Computed values

At the r²SCAN+rVV10 level, the 119Sn Mössbauer spectrum of La4SnP2 (I-42d) shows a δIS (Sn, rel. to CaSnO3 or SnO2) of 1.91 mm/s, a ΔEQ(Sn) of -0.02 mm/s, an electric field gradient Vzz at Sn of 0.26 ×10²¹ V/m² and an asymmetry parameter of the electric field gradient at Sn of 0.00.
At the r²SCAN+rVV10 level, K3ScSb2S6 (C2/m, no. 12) shows a ΔE(VB1–VB2) of 0.42 eV.